{"compound": "PdAu3Sn6", "space_group": "P3m1", "system": "(11-20) surface, 9.0 Å film", "method": "optPBE-vdW", "remark": "doubtful: it includes the strain energy of another functional's geometry", "surface energy [J/m²]": 0.58}
{"compound": "CrNi5Zn4", "space_group": "#123", "system": "(110) facet, 5.5 Å thick layer", "method": "r²SCAN+rVV10", "spin polarisation near the Fermi level [%]": 29.42, "largest spin moment on one atom [μB]": 3.579}
{"compound": "InAl3B2P6", "space_group": "#156", "system": "neutral B vacancy defect (Vac_B) (site 1 of 2), 36-atom supercell, elemental reference states", "method": "mBEEF", "remark": "doubtful: it includes the strain energy of another functional's geometry", "defect formation energy [eV]": 1.88}
{"compound": "gallium niobate (GaNbO4)", "space_group": "#30", "system": "(010) facet, 9.3 Å thick layer", "method": "HSE", "surface energy [J/m²]": 1.32}
{"compound": "NbSe2IBr", "space_group": "#2", "system": "two-dimensional crystal, 1-layer", "method": "MACE-MPA-0+D3(BJ) (machine-learned potential)", "energy of formation [eV per atom]": -0.75}
{"compound": "AuCu3", "space_group": "#194", "system": "Mn on the Cu site (Mn_Cu), sublattice concentration 1/18", "method": "GGA-PBEsol", "substitution energy [eV]": 0.34}
{"compound": "Li4Mn2Br7Cl", "space_group": "#44", "system": "middle pair", "method": "r²SCAN", "net spin moment of the cell [μB]": 20, "largest spin moment on one atom [μB]": 4.607, "interaction energy of the pair (negative for attraction) [eV]": -0.014}
{"compound": "SrCuSF", "space_group": "#129", "system": "As on the S site (As_S), sublattice concentration 1/8", "method": "PET-OMat-S (machine-learned potential)", "substitution energy [eV]": 1.51}
{"compound": "CrGaB2O6", "space_group": "#148", "system": "neutral B vacancy defect (Vac_B), 40-atom supercell", "method": "r²SCAN", "net spin moment of the cell [μB]": 9, "largest spin moment on one atom [μB]": 2.865}
{"compound": "Cs3SO4F", "space_group": "#215", "system": "neutral O interstitial (O_i), 36-atom supercell", "method": "r²SCAN", "net spin moment of the cell [μB]": 2}
{"compound": "Ge2PtSe2Te2", "space_group": "#12", "system": "two-dimensional crystal, 1-layer", "method": "HSE06+D3", "mean distance to the nearest neighbour [Å]": 2.508, "height between the outermost atoms [Å]": 6.250, "lattice constant a [Å]": 3.789, "lattice constant b [Å]": 11.28}
{"compound": "Y12Ni6Sn", "space_group": "Im-3", "system": "neutral Y vacancy, 38-atom cell", "method": "vdW-DF2", "density of states within about 0.4 eV of the Fermi level [states/eV per atom]": 0.859}